Computed values

When a HfZrSb(111) slab [No. 129] is calculated with DFT (r2SCAN), the surface energy is 1.32 J/m^2. We ran DFT (r2SCAN) on a W₃MnB₄(110) slab [No. 25] and found that its surface energy is 2.63 J/m^2. We ran DFT (r2SCAN) on a Tm₂Ru(100) slab [No. 140] and found that its surface energy is 1.05 J/m^2. When the (001) surface of Y2Rh3Ga9 [Cmcm] is calculated with DFT (r2SCAN), the surface energy is 1.39 J/m^2.